formula, symmetry, functional, ordinary refractive index at 589 nm, index of refraction for c-polarized light (589 nm)
Fr2HfTe3O12, R-3m, r2SCAN shifted to the HSE06 gap, 1.92, 1.96